Calculated properties

Calculations on a 6-layer WSe₂ slab with layer registry AbA BcB CaC AbA BcB AbA, anions in capitals (stacking listed bottom to top, anions in uppercase) with r²SCAN+rVV10 yield a vdW gap d_vdW between layers 1 and 2 from the bottom (atomic plane to atomic plane) of 3.276 Å, a vdW gap d_vdW between layers 2 and 3 from the bottom (atomic plane to atomic plane) of 3.268 Å, a vdW gap d_vdW between layers 3 and 4 from the bottom (atomic plane to atomic plane) of 3.267 Å, a vdW gap d_vdW between layers 4 and 5 from the bottom (atomic plane to atomic plane) of 3.267 Å and a vdW gap d_vdW between layers 5 and 6 from the bottom (atomic plane to atomic plane) of 3.275 Å.